{"compound": "O migration toward the interior of Ti5Si3 at its Si/Ti-terminated (0001) facet", "system": "2.1 × 10¹⁴ O atoms/cm², from the preferred adsorption site to the preferred site up to 2.15 Å below the surface", "method": "RPBE on rescaled rev-vdW-DF2 geometries", "remark": "not checked against measurements", "energy barrier for the entire pathway, neglecting zero-point vibrational energy [eV]": 1.26}
{"compound": "α-quartz SiO2", "space_group": "P3221", "system": "Ga on Si's site next to Zr on Si's site, charge 0, spin 1/2, about C1 symmetry, nucleus: Zr with 4 O at 1.90 to 2.05 Å, part of the defect, 2.05 Å from the atom with the most spin", "method": "HSE06", "remark": "HSE06, which gave the structure, may spread the hole too far", "⁹¹Zr quadrupole coupling constant CQ [MHz]": 21.5, "quadrupolar asymmetry parameter ηQ": 0.64, "∫(ρ↑ − ρ↓) dV over the atom's Voronoi cell [electrons]": -0.006, "integrated s spin density inside the atomic PAW sphere [electrons]": -0.001, "atomic p spin population ρp (PAW sphere) [electrons]": 0.002, "Nd↑ − Nd↓ in the atom's PAW sphere [electrons]": -0.010}
{"compound": "reaction MoCp2* → Mo(Cp)* + (Cp)* on Si-terminated hexagonal MoSi2(10-11)", "method": "harmonic transition-state theory on rev-vdW-DF2", "remark": "this method missed its lab check on barriers", "300 °C reverse rate constant per site at unit coverages, log10(k/s⁻¹)": 2.1}
{"compound": "zinc-blende GaP", "space_group": "F-43m", "system": "Te on P's site next to interstitial H, charge +1, spin 1/2, about Cs symmetry, nucleus: P with 1 H at 1.50 Å and 4 Ga at 2.36 to 2.62 Å, 2.62 Å from the atom with the most spin", "method": "DD-PBE0 on HSE06 geometries", "remark": "this charge is never the stable one", "∫(ρ↑ − ρ↓) dV over the atom's Voronoi cell [electrons]": 0.092}
{"compound": "CHCO* fragmentation step giving CH* + CO* on an Rh(100) slab", "method": "rev-vdW-DF2", "remark": "this method missed its lab check", "forward barrier Ea,fwd, referenced to the adsorbed reactant [eV]": 0.30}
{"compound": "H-elimination step cyclo[C(CCH2)CHCHCHCH]* → cyclo[C(CCH2)CCHCHCH]* + H* on a CoSi2(110) slab with Co/Si termination", "method": "r²SCAN+rVV10//rev-vdW-DF2", "remark": "not checked against measurements", "reaction energy relative to isolated adsorbed species, without coadsorbate interactions [eV]": -0.12}
{"compound": "zinc-blende GaAs", "space_group": "F-43m", "system": "vacancy–B complex (v_Ga–B_Ga), charge 0, spin 3/2, about Cs symmetry, nucleus: As with 4 Ga at 2.45 to 2.47 Å, 7.27 Å from the atom with the most spin, mean of 2 alike", "method": "PBEsol on HSE06 geometries", "remark": "the ground state is unsure; not a gapped ground state in this method", "∫(ρ↑ − ρ↓) dV over the atom's Voronoi cell [electrons]": 0.043}
{"compound": "clean Pt(111)", "system": "ordered monolayer of the phosphonic acid C8H19O3P (R-PO(OH)2 → RPO3H* + ½ H2, R = octyl), 3.75 molecules/nm², 1 per cell", "method": "BEEF-vdW on rev-vdW-DF2 geometries", "remark": "not checked against measurements", "monolayer formation energy per molecule from the uncoated substrate and the vapor (negative values favorable) [eV]": -0.83, "work function of the surface without the monolayer [eV]": 5.92}
{"compound": "clean rutile GeO2(110) slab", "system": "ordered monolayer of the sulfonic acid C18H38O3S (R-SO3H → RSO3* + H*, R = octadecyl, H* on a surface anion), 3.74 molecules/nm², 2 per cell", "method": "r²SCAN+rVV10 on rev-vdW-DF2 geometries", "remark": "this kind of calculation missed its lab check; sensitive to the slab's thickness; such changes were mostly too negative", "surface-dipole contribution to the work function change on coating (vacuum-level step, no band bending) [eV]": -1.26}
{"compound": "indium zinc oxide (amorphous, 1 In per 3 Zn)", "system": "Zn atom (bonded to 4 O; to 5 O without the defect; 2.66 Å from the defect) at interstitial H (charge +1; as a hydroxyl; nearest metals Zn at 2.4 Å, Zn at 2.5 Å, Zn at 2.7 Å, In at 2.8 Å and Zn at 3.0 Å)", "method": "r2SCAN", "remark": "such values missed their lab check; a learned potential made the glass", "⁶⁷Zn quadrupole coupling constant (C_Q) [MHz]": 29.8, "ηQ": 0.44}
{"compound": "amorphous oxide with a metal composition of In:Ga:Zn = 3:1:2", "system": "In atom (bonded to 6 O; 3.81 Å from the defect) at an O vacancy (charge +2; the missing O was bonded to 2 In, 1 Ga and 1 Zn; nearest metals In at 1.9 Å, Ga at 2.0 Å, In at 2.6 Å, In at 2.9 Å and Zn at 3.2 Å)", "method": "r2SCAN", "remark": "such values missed their lab check, which had only other elements; a learned potential made the glass; includes a lasting rearrangement of the glass; the sign means little, as η is near 1", "¹¹⁵In NQCC (C_Q) [MHz]": 229, "ηQ": 0.97}
{"compound": "β-Si3N4", "space_group": "P6_3/m", "system": "Ti–P complex (Ti_Si–P_Si), q = +1", "method": "r2SCAN", "atoms-in-molecules (AIM) charge of one silicon atom 4.5 Å from the defect's center [e]": 3.09}